DFT results

With optB88-vdW on rev-vdW-DF2 geometries, we obtain for an ordered monolayer of the alcohol C10H5F17O (R-OH → RO* + H*, R = 1H,1H,2H,2H-perfluorodecyl, H* on a surface anion) on clean monoclinic HfO₂(-111) (surface density 3.44 molecules per nm², 3 in each cell) (remark: not checked against measurements; protons moved, so the layer isn't quite the equation's product) a ΔE_rxn per molecule (vs uncoated surface + gas, negative if favourable) of -2.65 eV.

With optB88-vdW on rev-vdW-DF2 geometries, we obtain for an ordered monolayer of the silanetriol C10H7F17O3Si (O-H* + R-Si(OH)3 → O-Si(OH)2R* + H2O, R = 1H,1H,2H,2H-perfluorodecyl) on surface-hydroxylated alpha-Al₂O₃(0001) with bridged OH groups at an areal density of 15.3 nm⁻² (surface density 2.56 molecules per nm², 1 in each cell) (remark: not checked against measurements; the silanes aren't cross-linked) a ΔE_rxn per molecule (vs uncoated surface + gas, negative if favourable) of -1.62 eV.